First-principles data

Task: estimate the PBE result for a freestanding sheet of Sb2SeTe2 (ε_biax = -1% in plane).
Answer: average distance from each atom to its closest neighbor 2.966 Å, thickness t measured between outermost atomic centres 7.355 Å, shortest center-to-vertex distance in the Se coordination polyhedron 2.830 Å and distance from Se to its farthest first-shell neighbor 2.830 Å

Task: estimate the PBE result for TaNbMnNi5 (P21/m).
Answer: volume per atom 12.6 Å³/atom

Task: estimate the PBE result for B3 beryllium monosulfide.
Answer: volume per atom 14.5 Å³/atom

Q: What does PBE give for Mg5ZnO6 (C2/m)?
A: The theoretical bandgap energy is 3.44 eV.

Q: What does vdW-DF-C09 give for barium ferroniobate (P4/mmm)?
A: The N(E) within ~0.2 eV of E_F is 0.256 states/eV per atom, the spin polarization near the Fermi level is -44.47 % and the highest spin moment of any atom is 3.288 μB.

Task: estimate the PBE result for BaAl2SnO6 (P4/mmm).
Answer: enthalpy of formation -2.15 eV atom⁻¹

Q: What does PBEsol give for Sc2AlN3 (P-3m1) (uniaxial strain ∥ [11-20]: +2%)?
A: The volume per atom is 10.4 Å³/atom.

Q: What does PET-OMat-S (machine-learned potential) give for In3NPAs (P3m1) (uniaxial strain ∥ [0001]: -0.75%)?
A: The total energy per atom referenced to zero strain is 0.381 meV atom⁻¹ and the stress along the uniaxial loading direction (positive for tension) is -0.720 GPa.

Task: estimate the PBE result for Rb4VS4 (P-43m) (-2% biaxial strain in the (110) plane).
Answer: volume per atom 32.8 Å³/atom

Task: estimate the PBEsol result for CuMn2BiSe4 (Cm).
Answer: enthalpy of formation -0.22 eV atom⁻¹

Task: estimate the PBEsol result for WC-type molybdenum monophosphide (biaxial ε_∥ = -1%, (0001) plane).
Answer: unit-cell edge length a 3.177 Å, c-axis lattice parameter 3.196 Å, mass per unit volume 7.543 g cm⁻³, average distance from each atom to its closest neighbor 2.433 Å, shortest center-to-vertex distance in the Mo coordination polyhedron 2.433 Å and distance from Mo to its farthest first-shell neighbor 2.433 Å
In experiments on unstrained MoP (P-6m2), the density is 7.34 g/cm³. In experiments on unstrained MoP (WC type, P-6m2), a = 3.23, c = 3.2 Å.

Task: estimate the GW (G0W0 from PBE) result for SnSi2O6 (C2) (uniaxial strain ∥ [100]: +3%).
Answer: theoretical minimum direct energy gap 6.361 eV

Q: What does WC give for Au (Fm-3m)?
A: The N(E) within ~0.2 eV of E_F is 0.285 states/eV per atom and the average v_F is 13.35 10⁵ m/s.

Task: estimate the PBEsol result for Ta2VC3 (Immm) (biaxial ε_∥ = +1.2%, (100) plane).
Answer: volume per atom 10.5 Å³/atom

Task: estimate the GFN1-xTB (tight binding) result for SiGe (P3m1) (-1.5% uniaxial strain along [1-100], other dimensions held).
Answer: total energy per atom referenced to zero strain 2.226 meV atom⁻¹ and stress along the uniaxial loading direction (positive for tension) -2.083 GPa

Task: estimate the non-SCC DFTB (tight binding) result for silicon(IV) oxide (P6222) (uniaxial strain ∥ [1-100]: +4.5%).
Answer: total energy per atom referenced to zero strain 10.36 meV atom⁻¹ and stress along the uniaxial loading direction (positive for tension) 5.900 GPa